crystal & space group & case & method & remark & formation energy [eV per atom] \\
\hline
Mo$_4$Cr$_2$CN$_5$ & P3m1, No. 156 & - & PBE & doubtful: it includes the strain energy of another functional's geometry & -0.39 \\
cubic PZO & Pm$\bar{3}$m, No. 221 & started as Pm-3m & PBEsol & - & -2.54 \\